r2SCAN gives wurtzite GaN co-doped with Mg (8.33% of cation sites) and Ti (8.33% of cation sites) ((0001) film, -2% biaxial strain, one Ga40Mg4Ti4N48 SQS) (remark: not checked against measurements) an electromechanical coupling kt² of 0.9 %. transition-state theory on ωB97M-V//r²SCAN+rVV10 predicts that dimethylbis(methylcyclopentadienyl)hafnium adsorbed on a full inhibitor layer of (dimethylamino)trimethylsilane (bound by SiMe3(NMe2) + H* → SiC3H9* + C2H7N; 2.8 per nm²), less one molecule per cell, on amorphous SiO2 with 4.1×10¹⁴ OH/cm² (1.45 nm² supercell, gas pressure 10 Pa) (remark: not checked against measurements; one patch of a glass that a learned potential made; the slab has a lower form; with estimated vibrations) has a log10 of the equilibrium fractional coverage by the intact molecule, ignoring reactions (250 °C) of -6.3. HSE06-D3//r²SCAN+rVV10 gives adsorbed N2O on β-Ga2O3(010) after fluorination to 2.9 terminal plus 8.7 bridging F per nm² (not dissociated, surface concentration 0.73E14 cm-2) (remark: not checked against measurements; the surface is metastable, as it has a lower form) an adsorption energy (negative if bound) of -0.55 eV. DD-RSH-CAM predicts that an iridium atom occupying a titanium lattice site in anatase TiO2 (remark: this charge state isn't settled) has a distance from the Ir atom to its nearest neighbour, O (charge +1) of 1.89 Å, a displacement of the Ir atom from the lattice site (charge +1) of 0.04 Å, a distance from the Ir atom to its nearest neighbour, O (charge 0) of 1.90 Å, a displacement of the Ir atom from the lattice site (charge 0) of 0.04 Å, a distance from the Ir atom to its nearest neighbour, O (charge -1) of 2.02 Å and a displacement of the Ir atom from the lattice site (charge -1) of 0.00 Å. LAK on r²SCAN geometries predicts that a Zn atom (bonded to 4 O; 3.69 Å from the defect) at an O vacancy holding one H (charge -1; as H on metal; the missing O was bonded to 1 In, 1 Ga and 1 Zn; nearest metals Ga at 1.8 Å, Zn at 2.1 Å, In at 2.7 Å, In at 3.0 Å and Zn at 3.0 Å) in amorphous phase of In-Ga-Zn-O with 5:1:6 cation stoichiometry (remark: such values missed their lab check; a learned potential made the glass; it may ionize in a larger cell; metals trap two of the electrons, and in HSE06 such forms are almost never as stable as charge +1; includes a lasting rearrangement of the glass) has a quadrupole coupling C_Q of ⁶⁷Zn of 38.2 MHz. rev-vdW-DF2//r²SCAN+rVV10 predicts that atomic F adsorbed on bare MgO(100) (coverage 0.71 per nm²) (remark: not checked against measurements) has an adsorption energy (negative if bound) of -2.32 eV and an adsorption energy (against half a free F2 molecule) of -1.14 eV. PBEsol on r²SCAN+rVV10 geometries gives Zr-for-Hf substitution at the (010)-plane 180° ferroelectric domain wall in o-phase (Pca2_1) Hf0.5Zr0.5O2 (no reversal of the tetragonal pattern, no shift between polar layers, [001]-ordered alternating cation planes, defect charge 0 e, site (0, 0, 0) in the nonpolar parent cell, areal defect density on the wall 1/(53 Å²)) (remark: not checked against measurements) a binding energy to the wall (positive if they attract) of 0.019 eV and a size of its energy difference between the two domains of 0.000 eV. BEEF-vdW on rev-vdW-DF2 geometries predicts that an ordered monolayer of the carboxylic acid C11H5F17O2 (R-COOH → RCOO* + ½ H2, R = 1H,1H,2H,2H-perfluorodecyl) on bare Mo(110) (2.86 molecules per nm², 1 per cell) (remark: not checked against measurements; a carboxylate has bent over, and binds through its carbon too) has a reaction energy per molecule (from the uncoated surface and the gas, negative if favourable) of -2.55 eV. r²SCAN with HSE06 band edges predicts that a carbon interstitial in alpha-Al2O3 [R-3c] (remark: a lower state may be missing) has a zero phonon line (hole capture at charge 0) of 4.08 eV, a relaxation energy (hole capture at charge 0) of 1.61 eV, a mean phonon energy (hole capture at charge 0) of 93 meV, a classical barrier to nonradiative capture (hole capture at charge 0) of 0.95 eV and an emission width at 300 K (hole capture at charge 0) of 0.94 eV. scalar-relativistic ωB97M-V gives a pair of neutral Y and Mo atoms in vacuum (lowest-lying state found, measured from the free-atom dissociation limit) (remark: not checked against measurements) an interaction energy (1.3 Å apart) of 46.17 eV, an interaction energy (1.4 Å apart) of 27.89 eV, an interaction energy (1.5 Å apart) of 16.26 eV, an interaction energy (1.6 Å apart) of 8.982 eV, an interaction energy (1.8 Å apart) of 2.007 eV and an interaction energy (2 Å apart) of -0.435 eV. ωB97M-V//r²SCAN+rVV10 gives the reaction O-H* + Ru(EtCp)2 → O-Ru(EtCp)* + EtCpH (Ru(EtCp)2 = bis(ethylcyclopentadienyl)ruthenium) at a full inhibitor layer of butylphosphonic acid (bound by BuPO3H2 + OH* → PC4H10O3* + H2O; 4.5 per nm²), less one molecule per cell, on hydroxylated m-ZrO2(-111) with 4.5 × 10¹⁴ bridging OH/cm² (slab cell with a surface area of 1.33 nm²) (remark: not checked against measurements; from a constrained structure, not a true saddle; the reference layer relaxed to a lower form) a transition-state energy (relative to the separated reactants) of 4.50 eV, an activation barrier (from the adsorbed state) of 5.62 eV and a shift of the transition-state energy by the inhibitor (inhibited less uninhibited surface, each at its best site) of 3.49 eV. LAK on r²SCAN geometries gives an In atom (neighbours O at 2.02, 2.03, 2.08 and 2.12 Å; nearest metal Zn at 3.11 Å; 2.03 Å from the defect) at an O vacancy (charge +1; the missing O was bonded to 1 In, 1 Ga and 2 Zn; nearest metals Ga at 1.8 Å, In at 2.0 Å, Zn at 2.1 Å, Zn at 2.1 Å and Zn at 3.5 Å) in amorphous In-Ga-Zn oxide (In:Ga:Zn = 1:3:6) (remark: not checked against measurements; a learned potential made the glass; the isotropic part lacks core polarization; this form is never the stable one in HSE06) an isotropic ¹¹⁵In hyperfine coupling of 211 MHz, a principal ¹¹⁵In hyperfine value (smallest in size) of 191 MHz, a principal ¹¹⁵In hyperfine value (middle in size) of 193 MHz and a principal ¹¹⁵In hyperfine value (largest in size) of 248 MHz.